{"compound": "Bi4As2Se3", "space_group": "P-3m1, No. 164", "method": "r2SCAN+rVV10", "electron effective mass for density of states calculations [m₀]": 0.22, "CB effective density of states at room temperature [per cm³]": 2.6e+18, "energy separation between the two lowest conduction bands [eV]": 0.46, "hole effective mass mh* [m₀]": 0.32, "mh* (DOS) [m₀]": 0.46, "effective density of states in the valence band at room temperature [per cm³]": 7.8e+18}